monoclinic Ni2Cu4SnSb7 (space group Pm) by PET-OMat-S (machine-learned potential) => shear modulus (Hill average) 20.98 GPa, Young's modulus (Hill average) 57.82 GPa, highest zone-centre vibration of the computed cell 200.6 cm⁻¹, Poisson's ratio (Hill average) 0.378, longitudinal speed of sound in a polycrystal 3.728 km/s, transverse speed of sound in a polycrystal 1.653 km/s
VCo4Al5 (space group P4/mmm) by SevenNet-0 (machine-learned potential) => shear modulus (Hill average) 61.70 GPa, Young's modulus (Hill average) 165.6 GPa, elastic constant C11 224.8 GPa, elastic constant C12 150.1 GPa, elastic constant C13 152.7 GPa, elastic constant C33 216.3 GPa
HfFe2Al (space group P4/mmm) by SevenNet-0 (machine-learned potential) => shear modulus (Hill average) 50.35 GPa, Young's modulus (Hill average) 135.0 GPa, elastic constant C11 245.0 GPa, elastic constant C12 156.2 GPa, elastic constant C13 116.9 GPa, elastic constant C33 128.6 GPa
tetragonal Rb2LiDyBr6 (space group P4/mmm) by PET-OMat-S (machine-learned potential) => shear modulus (Hill average) 7.88 GPa, Young's modulus (Hill average) 20.30 GPa, elastic constant C11 24.39 GPa, elastic constant C12 8.54 GPa, elastic constant C13 9.93 GPa, elastic constant C33 42.98 GPa
monoclinic AgInSn (space group P2/m) by MACE-MPA-0 (machine-learned potential) => shear modulus (Hill average) 11.94 GPa, Young's modulus (Hill average) 32.85 GPa, Poisson's ratio (Hill average) 0.375, longitudinal speed of sound in a polycrystal 2.764 km/s, transverse speed of sound in a polycrystal 1.235 km/s, elastic Debye temperature 143.5 K
Cu2Co2TiSnSe8 (space group C2/m) by PET-OMat-S (machine-learned potential) => shear modulus (Hill average) 30.52 GPa, Young's modulus (Hill average) 80.35 GPa, highest zone-centre vibration of the computed cell 264.8 cm⁻¹, Poisson's ratio (Hill average) 0.316, longitudinal speed of sound in a polycrystal 4.327 km/s, transverse speed of sound in a polycrystal 2.244 km/s
Li3Lu3SeS5 (space group Cm) by HSE06 => shear modulus (Hill average) 31.89 GPa, Young's modulus (Hill average) 79.28 GPa, energy of mixing from LiLuS2 and LiLuSe2 in the R-3m structure 3.498 meV/atom, Poisson's ratio (Hill average) 0.243, longitudinal speed of sound in a polycrystal 4.150 km/s, transverse speed of sound in a polycrystal 2.418 km/s
orthorhombic Y5ScGa2O2 (space group Amm2) by MACE-MPA-0 (machine-learned potential) => shear modulus (Hill average) 44.41 GPa, Young's modulus (Hill average) 111.1 GPa, highest zone-centre vibration of the computed cell 277.1 cm⁻¹, energy of mixing from Y3GaO and Sc3GaO in the Cmcm structure 1.843 meV/atom, Poisson's ratio (Hill average) 0.251, longitudinal speed of sound in a polycrystal 4.991 km/s
triclinic ordered SbTeSe0.25S0.75 (space group P1) by PBEsol => shear modulus (Hill average) 11.95 GPa, Young's modulus (Hill average) 30.52 GPa, highest zone-centre vibration of the computed cell 311.8 cm⁻¹, energy of mixing from SbTeSe and SbTeS in the C2/m structure 1.823 meV/atom, Poisson's ratio (Hill average) 0.278, longitudinal speed of sound in a polycrystal 2.601 km/s
monoclinic Al2Si2SO5 (space group Cm) by r2SCAN => shear modulus (Hill average) 83.17 GPa, Young's modulus (Hill average) 209.1 GPa, energy of mixing from AlSiO3 and AlSiS3 in the P-31m structure 75.47 meV/atom, Poisson's ratio (Hill average) 0.257, longitudinal speed of sound in a polycrystal 8.999 km/s, transverse speed of sound in a polycrystal 5.147 km/s
rock-salt BaTe (space group Fm-3m) by PET-MAD-S 1.6 (machine-learned potential) => shear modulus (Hill average) 18.33 GPa, Young's modulus (Hill average) 45.65 GPa, elastic constant C11 71.77 GPa, elastic constant C12 8.94 GPa, elastic constant C44 12.57 GPa, Poisson's ratio (Hill average) 0.245
monoclinic ordered In0.5Ga0.5AlO3 (space group C2/c) by MACE-MPA-0+D3(BJ) (machine-learned potential) => shear modulus (Hill average) 60.23 GPa, Young's modulus (Hill average) 153.3 GPa, Poisson's ratio (Hill average) 0.273, longitudinal speed of sound in a polycrystal 6.392 km/s, transverse speed of sound in a polycrystal 3.575 km/s, elastic Debye temperature 520.6 K
Y2Co2Ga (space group Cmmm) by MACE-MPA-0 (machine-learned potential) => shear modulus (Hill average) 39.69 GPa, Young's modulus (Hill average) 102.7 GPa, Poisson's ratio (Hill average) 0.294, longitudinal speed of sound in a polycrystal 4.662 km/s, transverse speed of sound in a polycrystal 2.518 km/s, elastic Debye temperature 311.4 K
Co4In3Sn4Pb (space group Amm2) by SevenNet-l3i5 (machine-learned potential) => shear modulus (Hill average) 23.13 GPa, Young's modulus (Hill average) 63.77 GPa, highest zone-centre vibration of the computed cell 198.0 cm⁻¹, energy of mixing from CoInSn and CoSnPb in the P4/mbm structure 6.987 meV/atom, Poisson's ratio (Hill average) 0.378, longitudinal speed of sound in a polycrystal 3.591 km/s
tetragonal NaAgAl2Se4 (space group I-4) by MACE-MPA-0+D3(BJ) (machine-learned potential) => shear modulus (Hill average) 8.41 GPa, Young's modulus (Hill average) 23.69 GPa, highest zone-centre vibration of the computed cell 368.6 cm⁻¹, Poisson's ratio (Hill average) 0.409, longitudinal speed of sound in a polycrystal 3.618 km/s, transverse speed of sound in a polycrystal 1.418 km/s
hexagonal Y3NiIn3Sn2 (space group P-62m) by SevenNet-0 (machine-learned potential) => shear modulus (Hill average) 9.88 GPa, Young's modulus (Hill average) 28.02 GPa, elastic constant C11 61.60 GPa, elastic constant C12 51.52 GPa, elastic constant C13 50.45 GPa, elastic constant C33 89.20 GPa
Ti3Au5 (space group P4/mmm) by MACE-MPA-0 (machine-learned potential) => shear modulus (Hill average) 39.98 GPa, Young's modulus (Hill average) 110.6 GPa, elastic constant C11 178.6 GPa, elastic constant C12 168.3 GPa, elastic constant C13 126.9 GPa, elastic constant C33 219.8 GPa
TaVMnOs (space group I4/mmm) by MACE-MPA-0 (machine-learned potential) => shear modulus (Hill average) 77.80 GPa, Young's modulus (Hill average) 211.9 GPa, highest zone-centre vibration of the computed cell 256.1 cm⁻¹, energy of mixing from Ta2MnOs and V2MnOs in the P4/mmm structure 63.90 meV/atom, Poisson's ratio (Hill average) 0.362, longitudinal speed of sound in a polycrystal 5.060 km/s
rhombohedral ordered Cd0.6Zn0.4Se0.4Te0.6 (space group R3m) by Stillinger-Weber (force field) => shear modulus (Hill average) 23.90 GPa, Young's modulus (Hill average) 61.93 GPa, elastic constant C11 83.49 GPa, elastic constant C12 34.06 GPa, elastic constant C13 32.57 GPa, elastic constant C33 89.85 GPa
triclinic Ba2CaB2Se3S3 (space group P1) by PET-OMAD-S (machine-learned potential) => shear modulus (Hill average) 16.48 GPa, Young's modulus (Hill average) 43.17 GPa, highest zone-centre vibration of the computed cell 846.9 cm⁻¹, energy of mixing from Ba2CaB2S6 and Ba2CaB2Se6 in the C2/m structure 3.470 meV/atom, Poisson's ratio (Hill average) 0.309, longitudinal speed of sound in a polycrystal 3.835 km/s
orthorhombic Tl4InI5 (space group Immm) by PET-OMAD-S (machine-learned potential) => shear modulus (Hill average) 5.69 GPa, Young's modulus (Hill average) 15.28 GPa, Poisson's ratio (Hill average) 0.342, longitudinal speed of sound in a polycrystal 1.917 km/s, transverse speed of sound in a polycrystal 0.939 km/s, elastic Debye temperature 91.57 K
orthorhombic YMoN3 (space group Cmcm) by optPBE-vdW => shear modulus (Hill average) 69.01 GPa, Young's modulus (Hill average) 178.4 GPa, Poisson's ratio (Hill average) 0.293
rhombohedral Ca4Pt2Pd (space group R-3m) by PET-OMat-S (machine-learned potential) => shear modulus (Hill average) 21.81 GPa, Young's modulus (Hill average) 57.44 GPa, elastic constant C11 80.27 GPa, elastic constant C12 40.65 GPa, elastic constant C13 38.07 GPa, elastic constant C33 77.31 GPa
triclinic ordered BaSn0.75Ge0.25O3 (space group P1) by SevenNet-0+D3(BJ) (machine-learned potential) => shear modulus (Hill average) 25.32 GPa, Young's modulus (Hill average) 64.70 GPa, highest zone-centre vibration of the computed cell 738.2 cm⁻¹, Poisson's ratio (Hill average) 0.278, longitudinal speed of sound in a polycrystal 3.962 km/s, transverse speed of sound in a polycrystal 2.198 km/s
rhombohedral Ag6Al (space group R-3) by EAM (force field) => shear modulus (Hill average) 29.95 GPa, Young's modulus (Hill average) 81.62 GPa, elastic constant C11 149.6 GPa, elastic constant C12 78.75 GPa, elastic constant C13 69.13 GPa, elastic constant C33 158.6 GPa
trigonal Sc3Cu3SeS5 (space group P31m) by HSE06 => shear modulus (Hill average) 35.61 GPa, Young's modulus (Hill average) 93.19 GPa, energy of mixing from ScCuSe2 and ScCuS2 in the P3m1 structure 1.093 meV/atom, Poisson's ratio (Hill average) 0.308, longitudinal speed of sound in a polycrystal 5.577 km/s, transverse speed of sound in a polycrystal 2.935 km/s
wurtzite CdO (space group P63mc) by CHGNet 0.3.0 (machine-learned potential) => shear modulus (Hill average) 15.21 GPa, Young's modulus (Hill average) 43.28 GPa, elastic constant C11 110.2 GPa, elastic constant C12 89.44 GPa, elastic constant C13 78.91 GPa, elastic constant C33 122.5 GPa
tetragonal ordered Ga0.5Al0.5Bi (space group I-42d) by PET-OMat-S (machine-learned potential) => shear modulus (Hill average) 20.86 GPa, Young's modulus (Hill average) 52.28 GPa, elastic constant C11 54.21 GPa, elastic constant C12 25.84 GPa, elastic constant C13 25.85 GPa, elastic constant C33 54.44 GPa
monoclinic ordered Si0.5Ge0.4Sn0.1 (space group C2) by GFN1-xTB (tight binding) => shear modulus (Hill average) 38.97 GPa, Young's modulus (Hill average) 100.4 GPa, Poisson's ratio (Hill average) 0.288, Vickers hardness (empirical estimate) 5.885 GPa
tetragonal YScVAsO8 (space group I-4m2) by HSE06 => shear modulus (Hill average) 57.76 GPa, Young's modulus (Hill average) 152.9 GPa, elastic constant C11 244.9 GPa, elastic constant C12 53.18 GPa, elastic constant C13 100.2 GPa, elastic constant C33 334.3 GPa
monoclinic K3Sb2 (space group C2/c) by PET-OMAD-S (machine-learned potential) => shear modulus (Hill average) 7.12 GPa, Young's modulus (Hill average) 18.50 GPa, Poisson's ratio (Hill average) 0.300, longitudinal speed of sound in a polycrystal 2.793 km/s, transverse speed of sound in a polycrystal 1.494 km/s, elastic Debye temperature 148.3 K
monoclinic KAlS2 (space group C2/c) by PBEsol => shear modulus (Hill average) 9.81 GPa, Young's modulus (Hill average) 25.01 GPa, Poisson's ratio (Hill average) 0.274, longitudinal speed of sound in a polycrystal 3.899 km/s, transverse speed of sound in a polycrystal 2.175 km/s